Simulation summary

[TASK] In vacancy near the amorphous HfO2/amorphous In2O3 interface, in the amorphous In2O3, 3.0 Å away from interface 1 (remark: one site in one model; one charge is only metastable; the glass itself may hold the carrier; includes a wider rearrangement of the stack; a broken-symmetry spin state; the same calculation in HSE06 missed its lab check): transition level above valence band of amorphous In2O3 (+3/+2) = -0.28 eV